Computed values

The (110) surface of Y2PdAg in Fm-3m was studied in r²SCAN, where its surface energy σ equals 1.05 J m-2. The (110) surface plane of L21 Cu2ZrAl was studied in PBE, where its electron work function equals 4.35 eV. Within PET-OMATPES, in a cluster expansion on structures that the potential relaxed and DFT didn't, Heusler Co2HfSn (pair: Hf Sn) is found to have a cluster-expansion antisite content at 1000 K based on a machine-learning force field of 0.0 % and an ordering energy from an MLIP-based cluster expansion of 196 meV/atom. Within r2SCAN+rVV10, the (110) surface plane of Al4Hf3S12 in C2/m, No. 12 is found to have a surface energy σ of 0.82 J m-2. Ba2Pd2P2H in P21 was studied in r²SCAN, where its total magnetic moment per atom equals 0.00 μB per atom. Within r2SCAN+rVV10, the (010) surface of SrY4Pt4Au in Cmcm is found to have an electron work function of 2.86 eV. Within r²SCAN, a neutral O vacancy in Ba2AlTaO6 in Fm-3m is found to have a net moment change per monovacancy (ΔM_vac) of 0.00 μB. Li2SrTiS4 in I-42m, No. 121 was studied in r²SCAN, where its enthalpy of formation equals -1.74 eV/atom.